Calculated properties

At the LDA+U level, an ultrathin sheet of vanadium(III) oxychloride (space group Pmmn, No. 59) (number of layers: 2) shows an electron affinity of 5.21 eV.

At the DFT-r2SCAN level, the (110) surface of KSrRhH6 (space group F-43m) (5.4 Å film) shows an electron affinity of 1.24 eV.

At the DFT-PBEsol level, I substituting for Br (next to 2 Th) in a sheet of SrThBr6 (1 in 24) shows an electron affinity of 4.03 eV.

At the TASK level, the (010) surface of ScInN2 (space group Pmc21) (18.3 Å film) shows an electron affinity of 2.91 eV.